Computed values

1. Sn$_{2}$GeSe$_{6}$ (C2/m, monoclinic), isolated sheet, 2 layers thick: PBEsol+D3 electron affinity (EA) 5.36 eV
2. Ru$_{3}$Rh$_{3}$Co$_{2}$ (R-3m, rhombohedral): DFT (PBEsol) volume 12.8 Å³ per atom
3. HfCoGe$_{2}$ (P4/nmm, tetragonal), (101) face, film thickness 10.4 Å: DFT-LDA theoretical energy band gap 0.00 eV
4. Ir5ZnAl4 (P4/mmm), (110) surface, 8.4 Å film: r2SCAN+D3(BJ) WF 5.09 eV
5. MgRh$_{3}$In$_{2}$ (P-3m1, trigonal), (10-10) face, film thickness 3.9 Å: r2SCAN meta-GGA WF 4.52 eV
6. Zr$_{6}$PdTe$_{2}$ (P-62m, hexagonal), (10-10) face, film thickness 6.7 Å: HISS WF 3.78 eV
7. Y2Ir4GeSi3 (P-4m2), neutral Si interstitial, 30-atom cell, from the pure elements: HSE06 hybrid DFT (remark: doubtful: it includes the strain energy of another functional's geometry) ΔE$_{f}$ 1.93 eV
8. Co$_{2}$Ge (Pnma, orthorhombic): r2SCAN meta-GGA net magnetization 0.56 μ_B/atom
9. Cu$_{2}$HgGeSe$_{2}$Te$_{2}$ (Fmm2, orthorhombic): r2SCAN meta-GGA unit-cell edge length a 8.477 Å, cell parameter along the b axis 8.515 Å, cell length c 11.49 Å, mass density 6.514 g/cm³, average nearest-neighbour interatomic distance 2.505 Å, minimum atomic pair distance r$_{min}$ 2.434 Å
10. Ti$_{2}$RuPt$_{5}$ (Pbam, orthorhombic), neutral Ti-on-Ru antisite defect (Ti$_{\mathrm{Ru}}$), periodic cell with 32 atoms: r2SCAN meta-GGA mean outward relaxation of the nearest neighbours around the defect 0.025 Å, maximum atomic displacement in the host lattice 0.167 Å
11. Al2SnI4Br2 (P1): PBEsol+D3(BJ) (remark: doubtful: it includes the strain energy of another functional's geometry) mixing energy relative to Al$_{2}$SnI$_{6}$ and Al$_{2}$SnBr$_{6}$ in the R3 structure 7.452 meV atom⁻¹
12. HfTa$_{5}$Mo$_{4}$ (P4/mmm, tetragonal), (110) face, film thickness 6.8 Å: HSE12 (remark: doubtful: it includes the strain energy of another functional's geometry) surface energy γ 2.81 J m⁻²
13. InGa3PAs3 (P1), (010) surface, 6.0 Å film: DFT-LDA (remark: doubtful: it includes the strain energy of another functional's geometry) surface energy γ 0.80 J m⁻²
14. Sr$_{8}$Cu$_{7}$Pd (P-6m2, hexagonal), distant pair: AM05 (remark: doubtful: it includes the strain energy of another functional's geometry) pair binding energy (negative = bound) 0.075 eV
15. VTaO$_{4}$ (P2$_{1}$/c, monoclinic), (010) face, film thickness 9.4 Å: DFT (PBEsol) WF 5.29 eV
16. Sc$_{9}$Al$_{3}$N$_{2}$ (P-3m1, trigonal), neutral vacancy on the N sublattice (V$_{\mathrm{N}}$), periodic cell with 28 atoms: HSE06 hybrid DFT electronic density of states near the Fermi level (within about 0.4 eV) 0.721 states/eV per atom